r²SCAN run on SmZnPO (P4/nmm) finished: ΔHf = -2.04 eV/atom